Relaxed structures from a DFT study of interstitial O near the interface of amorphous HfO2 on amorphous SiO2

They can include metastable forms and reference structures, such as a clean host or a free molecule. Learned potentials proposed many of the starting structures, and made any amorphous part.

A periodic cell (Hf40O151Si35, charge +2), relaxed in r2SCAN:
226
Lattice="11 0 0 0 11 0 0 0 24.3671" pbc="T T T"
O 6.995 3.697 0.126
Si 7.974 2.39 0.206
Hf 8.043 7.356 0.162
Hf 3.299 10.761 0.18
O 0.805 8.718 0.547
O 1.212 3.258 0.551
O 7.009 1.256 0.935
Hf 4.365 7.627 0.863
O 9.304 2.81 1.083
Hf 10.623 4.607 1.126
O 1.633 0.275 1.245
O 6.277 8.034 1.279
Hf 10.818 10.388 1.333
O 9.049 8.72 1.405
O 8.752 5.815 1.462
Hf 7.262 10.07 1.478
O 3.995 0.883 1.828
O 3.382 9.252 1.857
O 9.027 0.152 1.973
Hf 2.255 2.104 2.029
O 0.694 5.868 2.258
O 3.498 6.711 2.446
O 4.201 3.377 2.485
Hf 5.677 1.948 2.632
O 0.192 1.421 2.933
O 5.824 10.777 2.9
O 7.391 3.018 2.963
O 0.234 9.153 2.979
Hf 9.258 1.883 3.091
Hf 1.664 7.646 3.133
O 9.85 4.126 3.223
Hf 7.941 4.964 3.162
O 7.588 9.19 3.334
O 1.57 3.469 3.387
Hf 9.374 8.319 3.409
Hf 3.726 10.445 3.456
Hf 4.057 5.09 3.619
O 6.025 5.525 3.594
O 2.577 1.008 3.887
Hf 0.439 4.989 4.289
O 8.377 6.684 4.301
O 8.197 0.616 4.371
O 10.965 7.106 4.369
O 2.776 8.732 4.436
O 5.443 1.66 4.594
O 2.248 5.97 4.563
Hf 6.659 10.165 4.827
Hf 1.138 1.963 4.936
O 10.024 2.312 5.166
O 4.661 10.194 5.205
O 3.938 3.887 5.287
O 9.368 9.108 5.331
O 7.672 4.435 5.422
O 6.164 8.213 5.402
O 4.545 6.284 5.557
Hf 6.612 6.271 5.609
O 0.33 0.166 5.736
O 1.32 3.848 5.815
O 10.234 5.284 5.987
Hf 4.13 8.348 6.046
Hf 9.245 0.335 6.064
Hf 9.891 7.292 6.174
Hf 4.528 2.198 6.258
Hf 9.11 3.63 6.525
Hf 2.793 5.156 6.522
O 2.503 1.626 6.552
O 7.339 10.65 6.682
O 8.107 6.802 7.04
O 8.461 1.83 7.191
O 0.482 8.026 7.152
O 2.778 9.713 7.319
Hf 0.811 10.071 7.293
O 3.158 7.023 7.399
O 4.954 0.587 7.511
O 5.998 2.905 7.521
O 5.112 8.742 7.834
O 9.811 10.367 7.833
O 3.491 3.705 7.91
O 0.056 3.032 8.037
O 1.294 5.478 8.037
O 5.899 5.799 8.089
Hf 6.856 0.97 8.192
Hf 1.878 2.276 8.347
O 8.915 4.319 8.424
O 0.943 0.5 8.741
Hf 1.711 7.395 8.774
Hf 4.054 10.291 8.823
Hf 7.881 6.054 8.92
Hf 5.229 4.047 9.095
Hf 10.863 4.627 9.24
O 9.856 6.507 9.304
Hf 5 7.404 9.296
O 3.356 1.263 9.427
O 6.148 10.425 9.523
O 3.249 8.461 9.638
O 0.464 8.962 9.583
O 8.484 1.144 9.758
O 7.025 7.647 9.79
Hf 10.163 10.868 9.794
O 6.047 2.173 9.95
O 3.9 5.801 9.87
O 7 4.573 10.148
O 1.491 3.536 10.272
O 1.148 6.245 10.502
Hf 7.978 2.88 10.75
O 9.11 9.366 10.765
O 4.129 3.604 10.879
O 9.913 3.556 10.943
Hf 10.443 7.717 10.9
Hf 4.389 1.625 11.044
Hf 7.087 9.393 10.964
O 3.941 10.574 11.216
O 10.871 0.853 11.346
Hf 2.75 5.082 11.303
O 5.202 8.333 11.278
Hf 0.538 2.595 11.816
O 8.998 6.71 11.936
O 6.844 0.062 12.072
Si 4.217 9.289 12.163
O 2.589 1.956 12.285
O 0.443 7.893 12.54
O 7.248 2.532 12.551
O 3.482 5.812 12.97
O 7.306 8.32 13.027
O 2.974 8.643 12.976
Si 6.584 1.188 13.179
O 4.874 1.429 13.213
O 0.901 4.045 13.176
Si 8.448 7.157 13.366
O 5.167 9.712 13.458
Si 3.221 1.388 13.669
O 2.541 10.965 13.944
O 10.983 1.488 13.987
O 10.491 0.389 14.089
Si 0.143 7.682 14.098
O 7.745 5.984 14.226
Si 6.135 8.641 14.177
O 5.354 7.253 14.339
O 9.544 7.913 14.301
O 9.568 4.161 14.354
Si 4.295 6.003 14.357
Si 2.487 9.39 14.351
Si 0.159 4.588 14.528
O 7.165 0.864 14.625
O 0.453 6.177 14.604
O 5.033 4.582 14.655
O 1.044 8.828 14.819
O 2.951 2.338 14.912
Si 8.366 4.853 15.22
O 6.957 9.346 15.386
O 3.452 9.244 15.641
O 3.416 6.323 15.696
Si 7.492 10.839 15.835
O 0.628 3.89 15.895
O 7.186 3.924 15.851
Si 5.57 3.986 16.077
O 9.046 0.009 16.282
O 4.961 2.519 16.448
O 9.163 5.527 16.443
Si 3.402 2.072 16.467
O 3.083 0.538 16.795
O 0.196 1.452 16.898
O 6.657 0.294 17.118
Si 3.302 9.972 17.088
Si 0.818 2.948 17.189
Si 4.113 6.313 17.176
O 4.978 4.929 17.264
O 2.425 2.917 17.423
O 5.239 7.459 17.39
Si 9.875 0.712 17.515
O 4.62 9.902 17.949
Si 8.888 5.805 18.006
O 2.228 9.176 17.987
O 7.535 6.614 18.127
O 9.046 1.884 18.29
O 2.989 6.604 18.298
Si 6.059 10.422 18.325
O 0.104 3.492 18.534
O 10.126 6.663 18.542
Si 6.361 7.574 18.562
O 6.937 9.092 18.604
O 10.215 10.591 18.625
O 8.668 4.43 18.813
Si 9.617 3.173 19.117
Si 2.504 7.973 19.061
O 5.914 0.346 19.608
O 1.137 7.694 19.803
Si 10.603 7.293 19.939
O 5.808 7.117 20.013
O 3.575 8.423 20.206
Si 9.801 10.237 20.161
O 9.771 8.633 20.317
O 8.35 10.832 20.527
O 9.624 2.93 20.724
Si 6.958 0.596 20.792
O 7.142 2.184 20.878
O 10.435 6.173 21.101
Si 4.667 7.581 21.068
O 10.878 10.928 21.155
Si 8.322 2.925 21.689
O 3.899 6.302 21.69
O 6.277 0.041 22.139
O 7.802 4.396 22.094
O 5.406 8.517 22.197
Si 0.409 0.343 22.614
O 0.977 1.877 22.579
O 1.023 7.489 22.616
O 5.176 4.252 22.687
Si 10.658 6.559 22.66
O 2.571 4.127 22.756
Si 3.843 5.168 22.862
O 1.705 10.284 22.931
Si 6.122 9.72 23.022
O 8.525 2.077 23.072
Si 6.644 4.661 23.21
O 9.419 7.422 23.17
Si 1.967 2.808 23.48
Si 1.586 8.674 23.522
O 10.79 5.3 23.678
O 6.696 6.19 23.654
O 10.425 0.036 23.831
O 3.185 8.63 23.811
O 7.503 9.327 23.777
O 3.101 1.796 24.067
O 3.882 5.952 24.269
O 5.252 10.173 24.341

A periodic cell (Hf40O151Si35, charge +2), relaxed in r2SCAN:
226
Lattice="11 0 0 0 11 0 0 0 24.3671" pbc="T T T"
O 6.944 3.709 0.147
Hf 7.99 7.381 0.115
Si 7.909 2.392 0.206
Hf 3.225 10.786 0.199
O 0.683 8.712 0.461
O 1.122 3.275 0.565
Hf 4.298 7.658 0.865
O 6.96 1.268 0.97
O 9.26 2.826 1.04
Hf 10.58 4.675 1.122
O 6.217 8.064 1.245
O 1.546 0.278 1.261
Hf 10.748 10.345 1.269
O 8.705 5.847 1.424
O 8.994 8.733 1.39
Hf 7.23 10.098 1.483
O 3.943 0.904 1.829
O 3.315 9.273 1.883
O 9.017 0.182 1.967
Hf 2.197 2.13 2.031
O 0.653 5.925 2.269
O 4.197 3.401 2.477
O 3.464 6.75 2.472
Hf 5.653 1.977 2.638
O 0.205 9.15 2.946
O 5.785 10.803 2.909
O 0.202 1.577 2.954
O 7.374 3.044 2.959
Hf 9.254 1.938 3.065
Hf 7.89 5.005 3.127
O 9.824 4.179 3.197
Hf 1.661 7.686 3.19
O 7.567 9.233 3.333
O 1.625 3.566 3.391
Hf 9.342 8.331 3.415
Hf 3.697 10.484 3.473
Hf 4.02 5.106 3.612
O 5.984 5.549 3.57
O 2.568 1.062 3.893
Hf 0.414 5.037 4.303
O 8.34 6.699 4.266
O 8.204 0.664 4.359
O 10.947 7.144 4.405
O 2.739 8.808 4.498
O 5.473 1.695 4.616
O 2.224 6.024 4.593
Hf 6.654 10.222 4.835
Hf 1.143 2.063 4.93
O 10.007 2.413 5.178
O 4.655 10.264 5.222
O 3.957 3.92 5.303
O 9.344 9.123 5.323
O 7.599 4.467 5.409
O 6.171 8.272 5.416
O 4.528 6.35 5.529
O 0.308 0.252 5.608
Hf 6.597 6.313 5.623
O 1.324 3.904 5.828
O 10.197 5.321 5.988
Hf 9.238 0.42 6.053
Hf 4.166 8.428 6.091
Hf 9.915 7.355 6.219
Hf 4.57 2.242 6.277
O 2.529 1.633 6.549
Hf 9.035 3.706 6.504
Hf 2.838 5.22 6.528
O 7.343 10.728 6.689
O 8.116 6.841 7.021
O 0.541 8.159 7.092
Hf 0.911 10.188 7.127
O 8.484 1.887 7.208
O 2.817 9.697 7.405
O 3.336 7.046 7.493
O 4.941 0.656 7.583
O 6.035 2.933 7.568
O 9.897 10.379 7.75
O 5.171 8.876 7.836
O 3.515 3.752 7.935
O 1.308 5.645 7.901
O 5.966 5.823 8.041
Hf 6.864 1.01 8.241
O 0.226 3.081 8.207
Hf 2.014 2.26 8.379
O 8.992 4.356 8.441
O 1.006 0.493 8.644
Hf 1.783 7.576 8.69
Hf 7.91 6.09 8.921
Hf 4.106 10.409 8.97
Hf 5.266 4.052 9.179
Hf 10.991 4.766 9.189
O 9.924 6.636 9.158
Hf 5.058 7.491 9.233
O 3.373 1.339 9.574
O 0.517 9.039 9.627
O 6.209 10.47 9.582
O 8.545 1.152 9.691
O 3.312 8.543 9.681
Hf 10.234 10.835 9.68
O 7.047 7.68 9.761
O 4.065 5.846 9.857
O 6.06 2.236 10.071
O 7.022 4.638 10.14
O 1.251 6.358 10.318
O 1.538 3.776 10.484
Hf 8.076 2.919 10.617
O 9.177 9.351 10.685
Hf 10.489 7.708 10.824
O 9.952 3.78 10.938
O 4.117 3.728 11.002
Hf 7.147 9.39 11
O 0.002 1.021 11.116
Hf 2.878 5.303 11.27
O 5.213 8.383 11.31
O 4.097 10.686 11.277
Hf 4.304 1.762 11.41
O 8.966 6.619 11.7
Hf 0.415 2.709 11.759
Si 4.275 9.383 12.223
O 7.307 10.885 12.239
O 0.554 7.425 12.447
O 2.443 1.933 12.476
O 7.931 2.41 12.472
O 2.85 9.01 12.903
O 5.477 1.65 12.968
O 3.493 5.978 13.049
O 7.375 8.127 13.008
Si 7.024 1.208 13.12
Si 8.443 6.87 13.191
O 10.009 10.044 13.25
O 9.843 0.224 13.451
O 5.265 9.664 13.505
O 0.651 2.763 13.919
Si 1.918 1.552 13.971
O 7.728 5.632 13.955
Si 0.234 7.131 13.977
O 1.49 10.998 14.062
O 9.64 7.337 14.189
Si 6.287 8.615 14.182
O 0.565 5.514 14.281
Si 2.093 9.462 14.279
Si 4.325 6.073 14.448
O 5.468 7.257 14.504
O 7.405 0.943 14.669
O 9.485 3.846 14.661
O 4.949 4.586 14.7
O 1.043 8.311 14.756
Si 0.062 4.076 14.872
O 2.853 2.029 15.137
Si 8.267 4.772 15.231
O 7.228 9.358 15.278
O 3.163 9.602 15.456
O 3.453 6.391 15.799
Si 7.787 10.836 15.769
O 7.104 3.905 15.925
Si 5.495 3.91 16.084
O 9.374 10.978 16.149
O 5.003 2.399 16.41
O 0.538 3.892 16.373
O 8.956 5.705 16.355
Si 3.477 1.945 16.641
O 0.452 1.345 17.038
Si 3.436 9.946 17
O 7.114 0.157 17.19
O 4.992 9.741 17.238
O 3.211 0.511 17.273
O 4.862 4.764 17.31
Si 4.082 6.187 17.299
Si 10.055 0.609 17.495
Si 0.988 2.822 17.521
O 2.594 2.927 17.573
O 5.247 7.246 17.643
Si 8.933 5.765 17.974
O 2.529 9.041 17.953
Si 6.212 10.232 18.136
O 9.216 1.781 18.259
O 2.939 6.445 18.413
O 7.547 6.359 18.454
O 10.159 6.678 18.463
O 8.969 4.302 18.612
O 6.973 8.899 18.649
O 10.261 10.451 18.599
Si 6.398 7.392 18.766
O 0.328 3.188 18.938
Si 2.562 7.891 19.091
Si 9.725 3.023 19.182
O 5.807 0.121 19.414
O 1.121 7.795 19.741
Si 10.609 7.296 19.885
Si 9.745 10.185 20.121
O 5.866 7.045 20.25
O 3.627 8.358 20.234
O 9.726 8.586 20.32
O 8.268 10.776 20.389
Si 6.821 0.452 20.626
O 6.969 2.046 20.777
O 9.451 2.83 20.758
O 10.455 6.162 21.042
O 10.769 10.936 21.133
Si 4.64 7.516 21.186
Si 8.102 2.805 21.645
O 3.792 6.261 21.735
O 7.6 4.288 22.023
O 6.145 10.887 21.971
O 5.303 8.418 22.382
O 0.978 7.525 22.545
Si 0.322 0.358 22.581
O 0.883 1.895 22.566
Si 10.622 6.576 22.609
O 2.458 4.138 22.783
O 5.055 4.221 22.78
Si 3.736 5.153 22.924
O 1.631 10.315 22.895
O 8.319 2 23.05
Si 6.043 9.709 23.035
O 9.354 7.414 23.103
Si 6.55 4.634 23.218
Si 1.856 2.815 23.492
Si 1.515 8.705 23.471
O 6.668 6.168 23.627
O 10.768 5.349 23.662
O 10.34 0.055 23.798
O 3.098 8.673 23.833
O 7.45 9.372 23.772
O 2.996 1.815 24.086
O 3.789 5.969 24.311
O 5.191 10.251 24.326

A periodic cell (Hf40O151Si35, charge +2), relaxed in r2SCAN:
226
Lattice="11 0 0 0 11 0 0 0 24.3671" pbc="T T T"
O 6.995 3.685 0.113
Hf 8.013 7.37 0.134
Si 7.972 2.382 0.204
Hf 3.268 10.733 0.249
O 0.79 8.642 0.515
O 1.168 3.283 0.615
Hf 4.33 7.595 0.897
O 7.027 1.253 0.969
O 9.283 2.825 1.103
Hf 10.564 4.641 1.138
O 1.546 0.235 1.311
O 6.234 8.046 1.252
Hf 10.758 10.26 1.253
O 9.036 8.728 1.399
O 8.705 5.848 1.493
Hf 7.248 10.094 1.493
O 3.939 0.872 1.904
O 3.39 9.264 1.887
O 9.066 0.159 2
Hf 2.192 2.069 2.077
O 0.636 5.858 2.317
O 4.123 3.375 2.548
O 3.445 6.704 2.483
Hf 5.628 1.959 2.7
O 5.814 10.796 2.937
O 0.204 1.572 2.968
O 7.36 3.016 3.003
O 0.202 9.109 2.973
Hf 9.21 1.905 3.114
Hf 7.89 4.987 3.2
Hf 1.642 7.633 3.217
O 9.798 4.137 3.254
O 7.552 9.16 3.313
Hf 9.336 8.286 3.424
O 1.498 3.437 3.527
Hf 3.7 10.447 3.516
O 5.978 5.513 3.641
Hf 4.017 5.101 3.675
O 2.514 0.986 3.96
Hf 0.345 5.02 4.345
O 8.35 6.664 4.334
O 8.169 0.605 4.377
O 10.923 7.117 4.435
O 2.753 8.751 4.486
O 5.351 1.706 4.636
O 2.19 5.967 4.595
Hf 6.66 10.113 4.853
Hf 1.1 1.94 5.045
O 9.988 2.316 5.2
O 4.672 10.203 5.24
O 3.862 3.887 5.334
O 9.274 9.098 5.325
O 6.143 8.186 5.446
O 7.633 4.43 5.465
O 4.484 6.296 5.578
O 0.276 0.14 5.743
Hf 6.557 6.231 5.713
O 1.286 3.89 5.84
Hf 9.191 0.324 6.087
O 10.185 5.294 6.059
Hf 4.132 8.39 6.13
Hf 9.852 7.326 6.24
Hf 4.456 2.205 6.345
Hf 9.06 3.614 6.587
Hf 2.806 5.196 6.595
O 2.422 1.64 6.661
O 7.29 10.654 6.706
O 8.067 6.812 7.067
O 0.505 8.058 7.113
O 8.403 1.817 7.193
Hf 0.834 10.092 7.319
O 2.774 9.743 7.383
O 3.208 7.041 7.476
O 4.892 0.581 7.556
O 5.937 2.897 7.579
O 9.772 10.271 7.801
O 0.057 3.101 7.942
O 3.437 3.706 7.949
O 5.099 8.788 7.891
O 1.284 5.525 8.011
O 5.861 5.781 8.044
Hf 6.772 0.983 8.245
Hf 1.861 2.271 8.53
O 8.822 4.245 8.509
O 0.819 0.525 8.79
Hf 1.7 7.425 8.792
Hf 7.812 6.059 8.955
Hf 4.045 10.347 8.974
Hf 5.146 4.017 9.219
Hf 10.844 4.663 9.222
O 9.821 6.512 9.226
Hf 4.931 7.393 9.305
O 3.335 1.286 9.511
O 0.432 8.929 9.525
O 6.108 10.468 9.613
O 8.464 1.143 9.677
O 3.199 8.497 9.671
Hf 10.035 10.764 9.721
O 6.945 7.617 9.796
O 3.828 5.805 9.895
O 5.987 2.219 10.04
O 6.881 4.656 10.191
O 1.389 3.58 10.312
O 1.088 6.277 10.481
Hf 7.973 2.941 10.588
O 9.032 9.227 10.615
O 9.863 3.711 10.9
Hf 10.424 7.674 10.89
O 4.022 3.657 10.992
Hf 7.039 9.355 11.033
O 10.698 1.036 11.265
O 5.122 8.334 11.267
O 3.891 10.597 11.261
Hf 4.191 1.684 11.402
Hf 2.692 5.134 11.416
O 0.239 10.824 11.552
O 8.982 6.632 11.865
Hf 0.322 2.907 12.064
Si 4.18 9.303 12.194
O 7.41 10.91 12.164
O 2.344 1.979 12.327
O 7.86 2.466 12.449
O 0.378 7.853 12.572
O 5.449 1.556 12.881
O 3.547 5.938 12.981
O 7.263 8.2 12.965
O 2.931 8.688 13.004
Si 7.02 1.198 13.053
O 1.06 4.467 13.1
Si 8.4 7.046 13.298
O 5.243 9.739 13.375
Si 1.883 1.464 13.844
O 0.333 1.893 13.775
O 2.16 10.916 13.963
O 7.723 5.843 14.126
Si 0.058 7.688 14.141
Si 6.184 8.68 14.155
O 9.713 4.223 14.283
O 9.448 7.818 14.271
Si 4.356 6.051 14.378
O 5.388 7.32 14.433
Si 2.34 9.386 14.363
O 7.43 0.939 14.588
O 5.092 4.616 14.585
Si 0.272 4.7 14.574
O 0.466 6.274 14.786
O 2.782 2.263 14.898
O 0.927 8.816 14.883
Si 8.411 4.773 15.141
O 7.072 9.404 15.29
O 3.405 9.261 15.564
O 7.241 3.804 15.73
O 3.478 6.286 15.734
Si 7.679 10.874 15.76
O 0.728 3.954 15.912
Si 5.62 3.911 15.958
O 9.232 10.951 16.235
O 4.962 2.452 16.252
Si 3.408 2.018 16.377
O 9.122 5.484 16.399
O 3.089 0.51 16.824
O 0.322 1.475 16.864
Si 3.366 9.944 17.034
O 6.859 0.284 17.078
Si 0.929 2.969 17.186
O 5.083 4.83 17.2
Si 4.202 6.209 17.198
O 2.534 2.921 17.404
Si 10.022 0.686 17.458
O 5.305 7.367 17.456
O 4.773 9.869 17.735
Si 8.932 5.74 17.979
O 2.364 9.098 17.975
O 7.603 6.552 18.221
Si 6.179 10.388 18.217
O 9.171 1.829 18.264
O 3.083 6.49 18.335
O 0.2 3.474 18.544
O 10.194 6.587 18.495
Si 6.432 7.532 18.608
O 7.013 9.046 18.578
O 10.374 10.578 18.589
O 8.742 4.356 18.775
Si 2.591 7.888 19.041
Si 9.708 3.12 19.101
O 5.98 0.289 19.52
O 1.208 7.608 19.762
Si 10.663 7.246 19.883
O 5.893 7.117 20.084
Si 9.895 10.216 20.097
O 3.635 8.379 20.198
O 9.863 8.611 20.248
O 8.434 10.803 20.452
Si 7.022 0.538 20.706
O 9.672 2.892 20.719
O 7.195 2.127 20.834
O 10.438 6.167 21.085
Si 4.708 7.557 21.096
O 10.945 10.906 21.134
Si 8.352 2.879 21.662
O 3.919 6.286 21.723
O 7.807 4.347 22.061
O 6.336 10.989 22.055
O 5.392 8.501 22.257
Si 0.422 0.327 22.604
O 0.969 1.869 22.636
Si 10.644 6.575 22.638
O 1.024 7.49 22.574
O 5.179 4.22 22.684
O 2.571 4.11 22.814
Si 3.856 5.142 22.883
Si 6.107 9.744 23.015
O 1.724 10.279 22.968
O 8.535 2.061 23.076
Si 6.659 4.629 23.178
O 9.411 7.448 23.159
Si 1.597 8.648 23.503
Si 1.935 2.814 23.551
O 6.73 6.162 23.612
O 10.765 5.337 23.694
O 3.183 8.605 23.847
O 7.475 9.354 23.81
O 10.403 10.979 23.784
O 3.034 1.8 24.198
O 3.912 5.915 24.3
O 5.224 10.277 24.296

A periodic cell (Hf40O151Si35, charge +1, net moment 1 μB), relaxed in r2SCAN:
226
Lattice="11 0 0 0 11 0 0 0 24.3671" pbc="T T T"
O 7.034 3.697 0.118
Si 7.99 2.377 0.217
Hf 8.049 7.36 0.166
Hf 3.327 10.775 0.213
O 1.23 3.269 0.574
O 0.821 8.734 0.596
O 7.013 1.258 0.939
Hf 4.349 7.616 0.887
O 9.316 2.798 1.099
Hf 10.615 4.61 1.154
O 6.262 8.032 1.244
O 1.652 0.28 1.272
O 9.043 8.712 1.421
Hf 10.831 10.415 1.404
O 8.738 5.814 1.477
Hf 7.26 10.083 1.484
O 3.989 0.9 1.871
O 3.449 9.285 1.869
O 9.007 0.145 1.993
Hf 2.235 2.105 2.083
O 0.661 5.87 2.292
O 4.164 3.384 2.511
O 3.456 6.711 2.453
Hf 5.658 1.961 2.688
O 0.164 1.363 2.928
O 5.836 10.796 2.927
O 7.383 3.012 2.983
O 0.211 9.142 3.02
Hf 9.247 1.877 3.12
O 9.826 4.12 3.24
Hf 7.922 4.968 3.192
Hf 1.642 7.636 3.197
O 7.553 9.154 3.324
O 1.506 3.45 3.419
Hf 9.343 8.297 3.43
Hf 3.728 10.46 3.494
Hf 4.025 5.097 3.648
O 5.997 5.502 3.623
O 2.555 1.014 3.943
Hf 0.398 4.982 4.334
O 8.355 6.668 4.309
O 8.188 0.596 4.387
O 10.935 7.105 4.418
O 2.779 8.747 4.455
O 5.368 1.689 4.625
O 2.205 5.982 4.572
Hf 6.673 10.122 4.848
Hf 1.136 1.966 5.031
O 10.015 2.318 5.183
O 4.68 10.193 5.223
O 3.894 3.892 5.298
O 9.306 9.102 5.348
O 6.153 8.186 5.443
O 7.667 4.426 5.452
O 4.489 6.305 5.543
Hf 6.562 6.229 5.665
O 0.308 0.164 5.791
O 1.294 3.881 5.827
O 10.192 5.294 6.05
Hf 9.227 0.311 6.091
Hf 4.139 8.378 6.105
Hf 9.889 7.309 6.226
Hf 4.443 2.204 6.317
Hf 2.776 5.18 6.549
Hf 9.107 3.604 6.565
O 2.432 1.652 6.654
O 7.326 10.61 6.709
O 8.079 6.809 7.027
O 8.365 1.83 7.121
O 0.485 8.095 7.149
O 2.767 9.726 7.392
Hf 0.817 10.123 7.391
O 4.919 0.552 7.503
O 3.223 7.034 7.465
O 5.921 2.894 7.553
O 3.44 3.73 7.905
O 5.11 8.783 7.887
O 9.8 10.42 7.888
O 0.002 3.067 7.997
O 1.257 5.577 7.97
O 5.854 5.799 8.009
Hf 6.786 0.961 8.178
O 8.746 4.185 8.543
Hf 1.854 2.301 8.564
Hf 1.725 7.442 8.78
O 0.905 0.527 8.884
Hf 7.823 6.084 8.896
Hf 4.048 10.345 8.926
Hf 5.12 4.041 9.151
Hf 10.902 4.657 9.213
O 9.81 6.515 9.219
Hf 4.932 7.377 9.29
O 3.421 1.306 9.465
O 8.484 1.211 9.609
O 0.492 8.985 9.575
O 6.142 10.491 9.612
O 6.992 7.649 9.749
O 3.239 8.492 9.685
Hf 10.109 10.955 9.841
O 3.8 5.793 9.887
O 6.065 2.264 9.989
O 1.486 3.67 10.112
O 6.833 4.738 10.173
Hf 7.988 3.062 10.325
O 1.096 6.308 10.483
O 9.118 9.318 10.638
Hf 10.452 7.713 10.849
O 4.068 3.627 10.931
O 9.811 3.865 10.907
Hf 7.096 9.354 10.967
O 3.933 10.578 11.234
O 10.687 1.177 11.348
Hf 4.326 1.668 11.318
Hf 2.608 4.987 11.321
O 5.186 8.308 11.255
O 9.056 6.654 11.914
Si 4.222 9.28 12.145
O 7.52 10.895 12.128
O 2.618 1.87 12.369
O 8.158 2.425 12.355
Hf 10.258 2.708 12.456
O 0.374 8.012 12.549
O 5.655 1.667 12.793
Si 7.174 1.2 12.974
O 3.401 5.796 12.991
O 7.299 8.191 12.967
O 3.013 8.627 13.005
O 0.809 4.064 13.051
Si 8.456 7.074 13.326
O 5.272 9.752 13.337
O 10.495 0.744 13.757
Si 2.147 1.366 13.779
O 0.439 1.696 13.993
O 2.152 10.812 13.994
Si 0.092 7.666 14.083
Si 6.173 8.652 14.107
O 7.805 5.845 14.16
O 9.633 4.005 14.331
Si 4.29 6.015 14.315
O 5.347 7.286 14.32
O 9.494 7.845 14.319
Si 2.427 9.281 14.378
O 7.565 0.943 14.526
Si 0.246 4.575 14.496
O 5.072 4.607 14.589
O 0.41 6.151 14.55
O 2.788 2.234 14.939
O 1.066 8.626 14.936
Si 8.389 4.74 15.187
O 7.049 9.392 15.256
O 3.496 9.266 15.588
O 3.455 6.301 15.697
Si 7.658 10.861 15.719
O 7.2 3.811 15.772
O 0.703 3.92 15.884
Si 5.575 3.929 15.976
O 4.93 2.474 16.315
O 9.181 10.914 16.303
Si 3.386 2.014 16.435
O 9.191 5.4 16.413
O 3.075 0.502 16.855
O 0.259 1.472 16.872
O 6.747 0.305 16.967
Si 3.369 9.937 17.062
Si 0.876 2.963 17.185
O 5.051 4.868 17.202
Si 4.186 6.253 17.156
O 2.478 2.912 17.43
O 5.298 7.413 17.374
Si 9.977 0.677 17.507
O 4.729 9.886 17.853
Si 8.926 5.737 17.98
O 2.334 9.092 17.96
O 7.595 6.581 18.084
Si 6.175 10.424 18.183
O 9.114 1.834 18.278
O 3.084 6.517 18.308
O 0.131 3.498 18.517
O 10.172 6.577 18.53
Si 6.44 7.573 18.519
O 7.041 9.083 18.474
O 10.379 10.604 18.646
O 8.68 4.371 18.797
Si 2.584 7.895 19.042
Si 9.653 3.132 19.11
O 6.043 0.345 19.473
O 1.207 7.601 19.761
Si 10.666 7.238 19.916
O 5.911 7.169 19.998
O 3.637 8.382 20.186
Si 9.897 10.214 20.153
O 9.864 8.605 20.261
O 8.427 10.787 20.473
Si 7.03 0.548 20.714
O 9.667 2.9 20.719
O 7.204 2.134 20.85
O 10.479 6.162 21.115
Si 4.738 7.561 21.057
O 10.915 10.899 21.207
Si 8.358 2.887 21.686
O 3.978 6.263 21.656
O 6.31 10.972 22.027
O 7.825 4.359 22.065
O 5.426 8.487 22.219
O 0.984 1.884 22.612
O 1.025 7.521 22.64
Si 0.428 0.345 22.666
O 5.208 4.222 22.691
Si 10.669 6.574 22.677
O 2.599 4.122 22.764
Si 3.884 5.152 22.854
Si 6.144 9.719 23.003
O 1.729 10.296 22.977
O 8.546 2.057 23.079
Si 6.683 4.643 23.195
O 9.418 7.433 23.157
Si 1.988 2.811 23.508
O 6.745 6.175 23.614
Si 1.595 8.689 23.569
O 10.797 5.324 23.707
O 3.196 8.628 23.839
O 7.517 9.338 23.779
O 10.444 0.04 23.882
O 3.123 1.795 24.072
O 3.916 5.951 24.25
O 5.276 10.24 24.292
